The (110) surface of Ta4Ru [I4/m] (10.2 Å film) was studied in r2SCAN meta-GGA, where its avg. NN distance rNN equals 2.718 Å, its distance between the top and bottom atomic planes of the slab equals 8.828 Å and its shortest interatomic distance equals 2.619 Å.
Within HSE06 hybrid DFT, BCo2HfSi [I4mm] is found to have a density of states within about 0.4 eV of the Fermi energy of 0.267 states/eV per atom.
Within r2SCAN meta-GGA, Cd replacing In in chalcopyrite AgInTe2 (1 in every 8 substituted) (remark: doubtful: the k-mesh, or the interpolation on it, may be too coarse) is found to have an a of 6.518 Å and a cell length c of 12.80 Å.
Within HSE06 hybrid DFT, a neutral Pd vacancy in TaPdZn2 [P4/mmm] (32-atom cell, from the pure elements) (remark: doubtful: it includes the strain energy of another functional's geometry) is found to have an energy of formation of 1.60 eV.
Within MACE-MPA-0 (machine-learned potential), Fe replacing Cu (site 1 of 2) in Cu2In2PdPtZr2 [P-4m2] (1 in every 8 substituted) is found to have a ΔE_sub of 0.58 eV.
A neutral O vacancy (6-fold site) in Na2ScCrO4 [P2/m] (32-atom cell) was studied in DFT-LDA, where its total spin magnetic moment of the cell equals 12 Bohr magnetons and its largest atomic spin magnetic moment equals 3.336 Bohr magnetons.
Within r2SCAN meta-GGA, Fe replacing Pt (site 3 of 3) in Ge3Pt4TaY2 [C222] (1 in every 12 substituted) is found to have a ΔE_sub of 1.88 eV.
Within r2SCAN meta-GGA, CrNPdW2 [P4/mmm] is found to have an a of 4.074 Å, a cell length c of 3.883 Å, a volumetric mass density of 13.92 g/cm^3, an avg. NN distance rNN of 2.154 Å and a mean nearest-neighbour (NN) distance of tungsten for a coordination number of 2 of 2.037 Å.
The (110) face of RhSbZn [F-43m] (8.6 Å thick film) was studied in GGA-PBEsol, where its E_vac − EF equals 4.61 eV.
A neutral vacancy on the Ti sublattice (site 1 of 2) in HfSi8Ti2Zr [Pmm2] (calculated in a cell of 48 atoms) was studied in r2SCAN-L, where its density of states within about 0.4 eV of the Fermi energy equals 0.252 states/eV per atom.
Within HISS, Cd2MgS4Zn [R3m] is found to have a computed minimum vertical band gap of 3.038 eV and a hole effective mass (harmonic mean over directions) of 0.532 mₑ.
FeNbPd14 [P4/mmm] was studied in HSE12s (remark: doubtful: the cells may be in different spin or electronic states, so their differences needn't come from the stated change), where its density of states within about 0.4 eV of the Fermi energy equals 0.520 states/eV per atom, its spin polarization P close to the Fermi level equals -30.60 % and its largest atomic spin magnetic moment equals 4.061 Bohr magnetons.
Within GGA-PBEsol, the (11-20) face of AgAs2Rb5 [R-3m] (8.9 Å thick film) is found to have a computed electronic band gap of 0.00 eV.
AsCa2Cu2Sb [P-6m2] was studied in r2SCAN+rVV10, where its mean atomic volume equals 21.3 Å^3/atom.
Within rVV10, PdTa4 [P-1] is found to have a density of states within about 0.4 eV of the Fermi energy of 0.863 states/eV per atom.
Within HSE06 hybrid DFT, BCu2GaS4 [C2] is found to have a mean atomic volume of 16.5 Å^3/atom.